Simulation summary

formula  symmetry  system  functional  result
HgZnS2  Cm  +3% uniaxial strain along [010]  HSE06@PBE  calculated lowest direct band-gap energy E$_{dir}$ 1.520 eV
tetragonal intermetallic Gd$_2$AuBi$_4$  P$\bar{4}$m2, no. 115  -  PBEsol  magnetization M 1.97 Bohr magnetons per atom
trigonal Al$_3$Ga$_3$PSb$_5$  P3m1, no. 156  -  PET-MAD-S 1.6 (machine-learned potential)  K$_0$ 55 GPa
rhombohedral mercury bismuth bromide Hg$_2$BiBr  R$\bar{3}$m, no. 166  -  r2SCAN  DOS near E$_F$ (about ±0.2 eV) 0.412 states/eV per atom; average Fermi velocity 6.333 10⁵ m/s
K2NiF4-type RuSr$_2$O$_4$  -  (100) in-plane biaxial strain of +3%  PET-OMat-S (machine-learned potential)  total energy per atom referenced to zero strain 16.60 meV atom⁻¹; average of the two in-plane principal stresses (tension taken as positive) 5.968 GPa
tetragonal sodium iron arsenide NaFeAs  P4/nmm, no. 129  (001) in-plane biaxial strain of -2.4%  MACE-MPA-0 (machine-learned potential)  atomic volume 16.3 Å3/atom
orthorhombic ordered W$_{0.5}$Mo$_{0.5}$  Cmmm, no. 65  -  PBEsol  DOS near E$_F$ (about ±0.2 eV) 0.546 states/eV per atom; average Fermi velocity 7.560 10⁵ m/s
trigonal ordered In$_{0.75}$Ga$_{0.25}$N  P3m1, no. 156  (10$\bar{1}$0) in-plane biaxial strain of +1.2%  LAK  calculated lowest direct band-gap energy E$_{dir}$ 0.335 eV
monoclinic ordered W$_{0.75}$Mo$_{0.25}$Si$_2$  C2/m, no. 12  under an applied pressure of 4 GPa  PBEsol  a 12.33 Å; lattice parameter b 3.183 Å; lattice constant c 8.415 Å; ρ 9.166 g/cm^3; average nearest-neighbor distance ⟨d$_{NN}$⟩ 2.584 Å; smallest first-neighbour distance of tungsten 2.595 Å
hexagonal TaB$_2$  -  -  PBE  DOS near E$_F$ (about ±0.2 eV) 0.338 states/eV per atom; average Fermi velocity 8.602 10⁵ m/s; direction-averaged Drude plasma frequency 9.041 eV; in-plane Drude plasma frequency 8.907 eV; intraband plasma frequency ω$_p$ (E ∥ c) 9.304 eV; orientation-averaged ρλ product 5.804 10⁻¹⁶ Ω m²
thortveitite (Sc$_2$Si$_2$O$_7$)  -  (001) in-plane biaxial strain of +1%  rigid-ion Morse (force field)  total energy per atom referenced to zero strain 1.636 meV atom⁻¹; average of the two in-plane principal stresses (tension taken as positive) 2.216 GPa
trigonal GaIn$_3$N$_3$As  P3m1, no. 156  (11$\bar{2}$0) in-plane biaxial strain of +2%  PBEsol  total energy per atom referenced to zero strain 5.515 meV atom⁻¹; average of the two in-plane principal stresses (tension taken as positive) 3.112 GPa